{"compound": "monoclinic NbY4N5", "space_group": "C2/m, #12", "method": "r2SCAN", "width of the clear window above the lowest plasmon [eV]": 0.00, "width of the hyperbolic range of photon energy [eV]": 0.00, "chroma C*": 20, "lightness L*": 48, "redness a*": 18, "yellowness b*": -8}
{"compound": "LaHfN2", "space_group": "R-3m", "method": "r2SCAN", "width of the clear window above the lowest plasmon [eV]": 0.00, "width of the hyperbolic range of photon energy [eV]": 0.00, "chroma C*": 25, "lightness L*": 48, "redness a*": 25, "yellowness b*": 3}
{"compound": "Mg5SiO4", "space_group": "R-3m", "method": "r2SCAN", "width of the clear window above the lowest plasmon [eV]": 0.27, "width of the hyperbolic range of photon energy [eV]": 1.16, "chroma C*": 27, "lightness L*": 76, "redness a*": -7, "yellowness b*": 27}
{"compound": "tetragonal Cu3CsSeS2", "space_group": "P42/mmc, #131", "method": "r2SCAN", "width of the clear window above the lowest plasmon [eV]": 0.00, "width of the hyperbolic range of photon energy [eV]": 0.00, "chroma C*": 20, "lightness L*": 34, "redness a*": 18, "yellowness b*": -9}
{"compound": "trigonal Sc2SbI2", "space_group": "P-3m1, #164", "method": "r2SCAN", "width of the clear window above the lowest plasmon [eV]": 0.03, "width of the hyperbolic range of photon energy [eV]": 0.68, "chroma C*": 12, "lightness L*": 51, "redness a*": 8, "yellowness b*": -9}
{"compound": "tetragonal Zr2ScMgN4", "space_group": "I-4m2, #119", "method": "r2SCAN", "width of the clear window above the lowest plasmon [eV]": 0.86, "width of the hyperbolic range of photon energy [eV]": 0.07, "chroma C*": 26, "lightness L*": 41, "redness a*": -1, "yellowness b*": -26}
{"compound": "MgHf3CN3", "space_group": "Pm-3m", "method": "r2SCAN", "width of the clear window above the lowest plasmon [eV]": 0.00, "width of the hyperbolic range of photon energy [eV]": 0.00, "chroma C*": 13, "lightness L*": 46, "redness a*": 8, "yellowness b*": -9}
{"compound": "Sr4Ni3H12", "space_group": "Im-3m", "method": "r2SCAN", "width of the clear window above the lowest plasmon [eV]": 0.28, "chroma C*": 31, "lightness L*": 35, "redness a*": 19, "yellowness b*": -25, "least plasma energy over polarisations [eV]": 3.06}
{"compound": "monoclinic TaS3", "space_group": "P21/m, #11", "method": "r2SCAN", "width of the clear window above the lowest plasmon [eV]": 0.00, "width of the hyperbolic range of photon energy [eV]": 1.44, "chroma C*": 12, "lightness L*": 70, "redness a*": 1, "yellowness b*": 12}
{"compound": "rhombohedral KB4N4", "space_group": "R3m, #160", "method": "r2SCAN+rVV10", "width of the clear window above the lowest plasmon [eV]": 3.49, "width of the hyperbolic range of photon energy [eV]": 0.77, "chroma C*": 11, "lightness L*": 46, "redness a*": 2, "yellowness b*": 11}
{"compound": "rhombohedral TiScN2", "space_group": "R-3m, #166", "method": "r2SCAN+rVV10", "width of the clear window above the lowest plasmon [eV]": 0.00, "width of the hyperbolic range of photon energy [eV]": 0.00, "chroma C*": 6, "lightness L*": 51, "redness a*": 6, "yellowness b*": 2}
{"compound": "tetragonal Ag2LaCaO4", "space_group": "P4/mmm, #123", "method": "r2SCAN", "width of the clear window above the lowest plasmon [eV]": 0.77, "width of the hyperbolic range of photon energy [eV]": 1.53, "chroma C*": 17, "lightness L*": 37, "redness a*": 9, "yellowness b*": -15}
{"compound": "Sr2LaGe3O9", "space_group": "P-3m1", "method": "r2SCAN+rVV10", "width of the clear window above the lowest plasmon [eV]": 3.15, "width of the hyperbolic range of photon energy [eV]": 0.00, "chroma C*": 31, "lightness L*": 14, "redness a*": 23, "yellowness b*": -21}
{"compound": "orthorhombic W3O8", "space_group": "Cmmm, #65", "method": "r2SCAN", "width of the clear window above the lowest plasmon [eV]": 0.96, "width of the hyperbolic range of photon energy [eV]": 0.45, "chroma C*": 89, "lightness L*": 78, "redness a*": -13, "yellowness b*": 88}
{"compound": "CaLaO2", "space_group": "R-3m", "method": "r2SCAN", "width of the clear window above the lowest plasmon [eV]": 0.30, "width of the hyperbolic range of photon energy [eV]": 0.85, "chroma C*": 67, "lightness L*": 71, "redness a*": 5, "yellowness b*": 67}
{"compound": "monoclinic Ti2O2N", "space_group": "C2/c, #15", "method": "r2SCAN", "width of the clear window above the lowest plasmon [eV]": 0.00, "width of the hyperbolic range of photon energy [eV]": 0.15, "chroma C*": 3, "lightness L*": 54, "redness a*": -3, "yellowness b*": 2}
{"compound": "monoclinic ZrY5N4F4", "space_group": "P2/m, #10", "method": "r2SCAN+D4", "width of the clear window above the lowest plasmon [eV]": 0.99, "width of the hyperbolic range of photon energy [eV]": 1.42, "chroma C*": 8, "lightness L*": 72, "redness a*": -5, "yellowness b*": 6}
{"compound": "monoclinic Hf2Sc5N7", "space_group": "C2/m, #12", "method": "r2SCAN", "width of the clear window above the lowest plasmon [eV]": 0.83, "width of the hyperbolic range of photon energy [eV]": 0.00, "chroma C*": 46, "lightness L*": 32, "redness a*": 36, "yellowness b*": -28}
{"compound": "cubic ThNd7B48", "space_group": "Pm-3m, #221", "method": "r2SCAN", "width of the clear window above the lowest plasmon [eV]": 0.00, "width of the hyperbolic range of photon energy [eV]": 0.00, "chroma C*": 28, "lightness L*": 44, "redness a*": 16, "yellowness b*": -23}
{"compound": "Sc4SbSeBr4", "space_group": "P3m1", "method": "r2SCAN", "width of the clear window above the lowest plasmon [eV]": 0.00, "width of the hyperbolic range of photon energy [eV]": 0.27, "chroma C*": 1, "lightness L*": 45, "redness a*": -1, "yellowness b*": 0.0}
{"compound": "orthorhombic Bi2SnNa3", "space_group": "Imma, #74", "method": "r2SCAN+rVV10", "width of the clear window above the lowest plasmon [eV]": 0.00, "width of the hyperbolic range of photon energy [eV]": 1.43, "chroma C*": 1, "lightness L*": 83, "redness a*": -1, "yellowness b*": -1}
{"compound": "CaY6Bi2MgSe6", "space_group": "Fm-3m", "method": "r2SCAN+rVV10", "width of the clear window above the lowest plasmon [eV]": 0.00, "width of the hyperbolic range of photon energy [eV]": 0.00, "chroma C*": 12, "lightness L*": 45, "redness a*": -2, "yellowness b*": -12}
{"compound": "MgSn2S4", "space_group": "Fd-3m", "method": "r2SCAN+rVV10", "width of the clear window above the lowest plasmon [eV]": 1.08, "width of the hyperbolic range of photon energy [eV]": 0.00, "chroma C*": 13, "lightness L*": 57, "redness a*": -1, "yellowness b*": -13}
{"compound": "MgZr2N3", "space_group": "Immm", "method": "r2SCAN", "width of the clear window above the lowest plasmon [eV]": 0.67, "width of the hyperbolic range of photon energy [eV]": 0.74, "chroma C*": 26, "lightness L*": 52, "redness a*": 26, "yellowness b*": 6}
{"compound": "cubic Hf3LiN4", "space_group": "Pm-3m, #221", "method": "r2SCAN", "width of the clear window above the lowest plasmon [eV]": 0.75, "width of the hyperbolic range of photon energy [eV]": 0.00, "chroma C*": 28, "lightness L*": 35, "redness a*": -1, "yellowness b*": -28}
{"compound": "NbO2", "space_group": "Pbcn", "method": "r2SCAN+rVV10", "width of the clear window above the lowest plasmon [eV]": 1.49, "width of the hyperbolic range of photon energy [eV]": 0.06, "chroma C*": 38, "lightness L*": 58, "redness a*": 2, "yellowness b*": 38}
{"compound": "orthorhombic Tm3S4", "space_group": "Pmmm, #47", "method": "r2SCAN+rVV10", "width of the clear window above the lowest plasmon [eV]": 1.47, "width of the hyperbolic range of photon energy [eV]": 0.22, "chroma C*": 13, "lightness L*": 39, "redness a*": 0.00, "yellowness b*": -13}
{"compound": "tetragonal Zr3Mg2N5", "space_group": "I4/mmm, #139", "method": "r2SCAN+rVV10", "width of the clear window above the lowest plasmon [eV]": 0.50, "width of the hyperbolic range of photon energy [eV]": 0.51, "chroma C*": 14, "lightness L*": 44, "redness a*": -7, "yellowness b*": -13}
{"compound": "trigonal Pb2Li7", "space_group": "P-3m1, #164", "method": "r2SCAN", "width of the clear window above the lowest plasmon [eV]": 0.00, "width of the hyperbolic range of photon energy [eV]": 0.19, "chroma C*": 16, "lightness L*": 69, "redness a*": 16, "yellowness b*": 0.0}
{"compound": "rhombohedral Y3CaTe3I2", "space_group": "R3m, #160", "method": "r2SCAN+rVV10", "width of the clear window above the lowest plasmon [eV]": 0.00, "width of the hyperbolic range of photon energy [eV]": 0.56, "chroma C*": 40, "lightness L*": 53, "redness a*": 33, "yellowness b*": 23}
{"compound": "monoclinic AgPd2Al5O10H2", "space_group": "P2/m, #10", "method": "r2SCAN", "width of the clear window above the lowest plasmon [eV]": 0.00, "width of the hyperbolic range of photon energy [eV]": 0.43, "chroma C*": 17, "lightness L*": 46, "redness a*": 16, "yellowness b*": 7}
{"compound": "monoclinic Ti2HfSc5N8", "space_group": "P2/m, #10", "method": "r2SCAN", "width of the clear window above the lowest plasmon [eV]": 0.56, "width of the hyperbolic range of photon energy [eV]": 0.00, "chroma C*": 40, "lightness L*": 41, "redness a*": 37, "yellowness b*": -15}